Crystal  Space group  Method  Remark  Result
Cs2NaAsBrCl5  I4mm  r²SCAN  doubtful  hole mass (harmonic mean over directions) 2.261 m_e
Al2Ge4O11  P-1  rVV10  -  formation energy -2.10 eV per atom